Simulation summary

Calculations on an O atom (neighbours Ga at 1.89 Å (which has 4 O), Zn at 1.95 Å (4 O), In at 2.30 Å (6 O), In at 2.50 Å (5 O); 3.98 Å from the defect) at an O vacancy (charge +2; the missing O was bonded to 3 In and 1 Zn; nearest metals In at 2.1 Å, Zn at 2.2 Å, In at 2.4 Å, In at 2.9 Å and Ga at 3.0 Å) in InGaZnO4 in the amorphous state with HSE06 ΔSCF on r2SCAN geometries (remark: not checked against measurements; a learned potential made the glass; without the cell's charged background, about 0.2 eV higher per unit of positive charge) yield an O 1s XPS binding energy shift vs. the mean over O atoms in the defect-free film of 0.26 eV.